DFT results

Task: estimate the DFT-PBEsol result for Sn6SiO8 (space group P6_3mc) (-2.4% isotropic strain within the (0001) plane).
Answer: E_strained − E_unstrained 6.672 meV per atom and average in-plane stress (tensile positive) -2.380 GPa

Q: What does PET-OMat-S (machine-learned potential) give for FePtPdNi (space group Pmmm) (+1.2% biaxial strain in the (100) plane)?
A: The E_strained − E_unstrained is 2.617 meV per atom and the average in-plane stress (tensile positive) is 2.498 GPa.

Q: What does DFT-PBEsol give for Ga8As7P (space group P3m1) (-1.6% isotropic strain within the (0001) plane)?
A: The E_strained − E_unstrained is 6.274 meV per atom and the average in-plane stress (tensile positive) is -2.895 GPa.

Task: estimate the MACE-MPA-0+D3(BJ) (machine-learned potential) result for YPaO4 (space group I4_1/amd) (+1.5% isotropic strain within the (001) plane).
Answer: E_strained − E_unstrained 7.648 meV per atom and average in-plane stress (tensile positive) 6.187 GPa